Computed values

Formula & Symmetry & System & Functional & Remark & Result \\
\hline
CdIn$_{2}$GeSbAs$_{3}$ & No. 8 & -1.5% uniaxial strain along [010] & SevenNet-l3i5 (machine-learned potential) & without LO-TO splitting & maximum zone-center phonon frequency (no LO-TO splitting) 220 cm-1 \\
Cd$_{2}$Sn$_{2}$As$_{2}$BiSb & No. 5 & - & LDA & - & heat of formation 0.01 eV atom⁻¹ \\
Ta$_{2}$V$_{2}$CN & No. 164 & - & PET-MAD-S 1.6 (machine-learned potential) & - & B$_{0}$ 217 GPa \\
In$_{2}$NP & No. 156 & -1.5% biaxial strain in the (0001) plane & HSEsol & - & theoretical energy band gap 0.00 eV \\
NaCuHgSnSe$_{4}$ & No. 82 & +2.4% biaxial strain in the (110) plane, other dimensions held & r²SCAN & doubtful: the gap is so narrow that the bands may be crossed or inverted & theoretical energy band gap 0.10 eV \\
Ta3Mo5 & Fmmm & - & PBEsol & - & density of states N(E) averaged over approximately E$_{F}$ ± 0.2 eV 0.497 states/eV per atom; G$_{H}$ 99.41 GPa; VRH Young's modulus 263.9 GPa; ν (Hill average) 0.327; polycrystalline longitudinal sound velocity 5.415 km/s; v$_{t}$ (polycrystal) 2.743 km/s \\
GeSi$_{5}$ & No. 119 & -3% uniaxial strain along [110], other dimensions held & r²SCAN & - & theoretical energy band gap 0.37 eV \\
AgCd$_{2}$AlTe$_{4}$ & No. 121 & - & r²SCAN & - & heat of formation -0.50 eV atom⁻¹ \\